With LAK on r²SCAN geometries, we obtain for an O atom (bonded to 2 Ga and 1 Zn at 1.81 to 2.02 Å) in a-In–Ga–Zn–O with cation ratio In:Ga:Zn = 1:3:2 (pristine, quenched model 7) (remark: such values missed their lab check; a learned potential made the glass) a quadrupole coupling C_Q of ¹⁷O of 3.31 MHz.
With r2SCAN, we obtain for an O atom (bonded to 3 In and 1 Ga; to 2 In and 1 Ga without the defect; 2.51 Å from the defect) at an O vacancy holding one H (charge -1; as H on metal; the missing O was bonded to 2 In and 1 Ga; nearest metals Ga at 1.9 Å, In at 2.0 Å, In at 2.2 Å, Zn at 3.3 Å and Zn at 3.4 Å) in low-density a-InGaZnO₄ (ρ = 4.75 g/cm³) (remark: such values missed their lab check; a learned potential made the glass; the structure isn't a minimum in HSE06; metals trap two of the electrons, and in HSE06 such forms are almost never as stable as charge +1) a quadrupole coupling C_Q of ¹⁷O of 3.16 MHz and a field-gradient asymmetry η of 0.72.
With LAK on r²SCAN geometries, we obtain for an O atom (bonded to 1 In and 3 Zn; 2.93 Å from the defect) at interstitial H (charge -1; as H on metal; nearest metals Zn at 1.6 Å, Zn at 1.7 Å, Zn at 2.6 Å, Zn at 2.6 Å and Zn at 2.8 Å) in a-InZnO (In:Zn = 1:3) (remark: such values missed their lab check; a learned potential made the glass; usually not the lowest form at this charge; includes a lasting rearrangement of the glass) a quadrupole coupling C_Q of ¹⁷O of -1.56 MHz.
With r2SCAN, we obtain for an O atom (bonded to 1 In, 1 Ga and 2 Zn; 3.23 Å from the defect) at an O vacancy (charge +2; the missing O was bonded to 4 Zn; nearest metals Zn at 2.0 Å, Zn at 2.1 Å, Zn at 2.2 Å, Zn at 2.8 Å and Zn at 3.3 Å) in a-In–Ga–Zn–O with cation ratio In:Ga:Zn = 1:1:4 (remark: such values missed their lab check; a learned potential made the glass; the sign means little, as η is near 1) a quadrupole coupling C_Q of ¹⁷O of 2.08 MHz and a field-gradient asymmetry η of 0.99.
Calculations on an O atom (bonded to 2 In and 2 Zn at 1.89 to 2.15 Å) in a-InZnO (In:Zn = 1:1) (pristine, quenched model 4) with LAK on r²SCAN geometries (remark: such values missed their lab check; a learned potential made the glass) yield a quadrupole coupling C_Q of ¹⁷O of 1.41 MHz.
Calculations on an O atom (bonded to 1 Ga and 3 Zn at 1.87 to 2.08 Å) in a-GaZnO (Ga:Zn = 1:5) (pristine, quenched model 1) with r2SCAN (remark: such values missed their lab check; a learned potential made the glass) yield a quadrupole coupling C_Q of ¹⁷O of -3.05 MHz and a field-gradient asymmetry η of 0.45.
Calculations on an O atom (bonded to 3 In; 3.10 Å from the defect) (the higher in coupling of 2 such) at an O vacancy holding one H (charge +1; as H on metal; the missing O was bonded to 3 In; nearest metals In at 2.1 Å, In at 2.3 Å, In at 3.1 Å, In at 3.7 Å and In at 3.9 Å) in a-In₂O₃ with HSE06 on r²SCAN geometries (remark: such values missed their lab check; a learned potential made the glass; includes a lasting rearrangement of the glass) yield a quadrupole coupling C_Q of ¹⁷O of 4.60 MHz.
With r2SCAN, we obtain for an O atom (bonded to 1 In, 1 Ga and 1 Zn; 2.94 Å from the defect) at an O vacancy holding one H (charge -1; as H on metal; the missing O was bonded to 2 In and 2 Zn; nearest metals Zn at 1.5 Å, Zn at 2.1 Å, In at 2.5 Å, In at 2.5 Å and In at 2.9 Å) in a-In–Ga–Zn–O with cation ratio In:Ga:Zn = 2:1:1 (remark: such values missed their lab check; a learned potential made the glass; it may ionize in a larger cell; metals trap two of the electrons, and in HSE06 such forms are almost never as stable as charge +1; includes a lasting rearrangement of the glass) a quadrupole coupling C_Q of ¹⁷O of 5.25 MHz and a field-gradient asymmetry η of 0.41.
Calculations on an O atom (bonded to 2 In and 2 Zn; 2.75 Å from the defect) at interstitial H (charge -1; as H on metal; nearest metals In at 1.9 Å, In at 1.9 Å, In at 2.4 Å, Zn at 2.7 Å and In at 3.0 Å) in a-In–Ga–Zn–O with cation ratio In:Ga:Zn = 10:1:1 with LAK on r²SCAN geometries (remark: such values missed their lab check; a learned potential made the glass; usually not the lowest form at this charge) yield a quadrupole coupling C_Q of ¹⁷O of 1.44 MHz.
With r2SCAN, we obtain for an O atom (bonded to 2 In and 1 Ga; 2.73 Å from the defect) at an O vacancy (charge 0; the missing O was bonded to 2 In and 1 Ga; nearest metals In at 1.6 Å, In at 1.8 Å, Ga at 2.2 Å, Ga at 3.6 Å and Ga at 3.7 Å) in a-InGaO (In:Ga = 1:1) (remark: such values missed their lab check; a learned potential made the glass) a quadrupole coupling C_Q of ¹⁷O of 5.67 MHz and a field-gradient asymmetry η of 0.21.
Calculations on an O atom (bonded to 2 In and 2 Zn; to 1 In and 2 Zn without the defect; 2.87 Å from the defect) at an O vacancy (charge +2; the missing O was bonded to 1 In, 1 Ga and 2 Zn; nearest metals Zn at 2.3 Å, In at 2.7 Å, Zn at 2.7 Å, Ga at 2.9 Å and Ga at 3.3 Å) in a-In–Ga–Zn–O with cation ratio In:Ga:Zn = 3:1:2 with LAK on r²SCAN geometries (remark: such values missed their lab check; a learned potential made the glass) yield a quadrupole coupling C_Q of ¹⁷O of 4.19 MHz.
With r2SCAN, we obtain for an O atom (bonded to 3 In and 1 Zn; to 3 In without the defect; 2.90 Å from the defect) at an O vacancy (charge 0; the missing O was bonded to 3 In and 1 Ga; nearest metals In at 1.4 Å, Ga at 2.1 Å, In at 2.3 Å, In at 2.6 Å and Zn at 3.3 Å) in amorphous In-Ga-Zn oxide (In:Ga:Zn = 3:2:1) (remark: such values missed their lab check; a learned potential made the glass; it may ionize in a larger cell; the sign means little, as η is near 1) a quadrupole coupling C_Q of ¹⁷O of 2.84 MHz and a field-gradient asymmetry η of 0.92.
With HSE06 on r²SCAN geometries, we obtain for an O atom (bonded to 2 In and 1 Zn; 3.65 Å from the defect) at interstitial H (charge -1; as a hydroxyl; nearest metals Zn at 2.5 Å, In at 2.7 Å, In at 2.8 Å, Ga at 2.9 Å and Zn at 2.9 Å) in a-In–Ga–Zn–O with cation ratio In:Ga:Zn = 2:2:1 (remark: such values missed their lab check; a learned potential made the glass; it may ionize in a larger cell; metals trap two of the electrons, and in HSE06 such forms are almost never as stable as charge +1; includes a lasting rearrangement of the glass) a quadrupole coupling C_Q of ¹⁷O of 4.90 MHz.
With LAK on r²SCAN geometries, we obtain for an O atom (bonded to 2 In and 1 Ga; 2.56 Å from the defect) at an O vacancy holding one H (charge -1; as H on metal; the missing O was bonded to 3 In; nearest metals In at 1.8 Å, In at 1.9 Å, In at 2.1 Å, Ga at 3.5 Å and In at 3.7 Å) in a-In–Ga–Zn–O with cation ratio In:Ga:Zn = 3:1:1 (remark: such values missed their lab check; a learned potential made the glass; it may ionize in a larger cell; metals trap two of the electrons, and in HSE06 such forms are almost never as stable as charge +1) a quadrupole coupling C_Q of ¹⁷O of 4.96 MHz.
Calculations on an O atom (bonded to 2 In and 2 Ga; 3.05 Å from the defect) at an O vacancy holding two H (charge +2; as one H on metal and a hydroxyl; the missing O was bonded to 1 In and 2 Ga; nearest metals Ga at 2.0 Å, In at 2.0 Å, Ga at 2.5 Å, Zn at 3.5 Å and Ga at 3.5 Å) in a-In–Ga–Zn–O with cation ratio In:Ga:Zn = 2:3:1 with r2SCAN (remark: such values missed their lab check; a learned potential made the glass) yield a quadrupole coupling C_Q of ¹⁷O of 2.71 MHz and a field-gradient asymmetry η of 0.45.
With HSE06 on r²SCAN geometries, we obtain for an O atom (bonded to 1 Ga and 3 Zn; 3.57 Å from the defect) at an O vacancy holding one H (charge +1; as H on metal; the missing O was bonded to 1 In and 2 Zn; nearest metals Zn at 1.9 Å, In at 2.1 Å, Zn at 2.4 Å, Zn at 3.0 Å and Zn at 3.0 Å) in amorphous In-Ga-Zn oxide (In:Ga:Zn = 1:3:6) (remark: such values missed their lab check; a learned potential made the glass) a quadrupole coupling C_Q of ¹⁷O of -2.18 MHz.
With LAK on r²SCAN geometries, we obtain for an O atom (bonded to 2 In and 1 Ga; 3.32 Å from the defect) at interstitial H (charge -1; as a hydroxyl; nearest metals Ga at 2.4 Å, In at 2.4 Å, Ga at 2.6 Å, Ga at 2.7 Å and Ga at 3.3 Å) in a-In–Ga–Zn–O with cation ratio In:Ga:Zn = 1:4:1 (remark: such values missed their lab check; a learned potential made the glass; metals trap two of the electrons, and in HSE06 such forms are almost never as stable as charge +1; includes a lasting rearrangement of the glass) a quadrupole coupling C_Q of ¹⁷O of 4.82 MHz.
With HSE06 on r²SCAN geometries, we obtain for an O atom (bonded to 3 Ga; 3.94 Å from the defect) at interstitial H (charge +1; as a hydroxyl; nearest metals Ga at 2.4 Å, Ga at 2.5 Å, In at 2.5 Å, Ga at 2.8 Å and Ga at 2.9 Å) in a-InGaO (In:Ga = 1:5) (remark: such values missed their lab check; a learned potential made the glass) a quadrupole coupling C_Q of ¹⁷O of 6.34 MHz.
Calculations on an O atom (bonded to 4 Ga; 2.63 Å from the defect) at interstitial H (charge -1; as H on metal; nearest metals Ga at 1.6 Å, Ga at 2.4 Å, Ga at 2.6 Å, Ga at 2.9 Å and Ga at 2.9 Å) in a-Ga₂O₃ with LAK on r²SCAN geometries (remark: such values missed their lab check; a learned potential made the glass; the structure isn't a minimum in HSE06; usually not the lowest form at this charge; the sign means little, as η is near 1) yield a quadrupole coupling C_Q of ¹⁷O of -2.81 MHz.
With r2SCAN, we obtain for an O atom (bonded to 2 In, 1 Ga and 1 Zn at 2.01 to 2.20 Å) in a-In–Ga–Zn–O with cation ratio In:Ga:Zn = 2:1:2 (pristine, quenched model 2) (remark: such values missed their lab check; a learned potential made the glass) a quadrupole coupling C_Q of ¹⁷O of 1.80 MHz and a field-gradient asymmetry η of 0.63.
With r2SCAN, we obtain for an O atom (bonded to 4 In; 3.91 Å from the defect) at an O vacancy (charge 0; the missing O was bonded to 1 In and 2 Ga; nearest metals Ga at 1.4 Å, In at 1.9 Å, Ga at 2.0 Å, In at 3.5 Å and In at 3.6 Å) in a-In–Ga–Zn–O with cation ratio In:Ga:Zn = 4:1:1 (remark: such values missed their lab check; a learned potential made the glass) a quadrupole coupling C_Q of ¹⁷O of -1.75 MHz and a field-gradient asymmetry η of 0.53.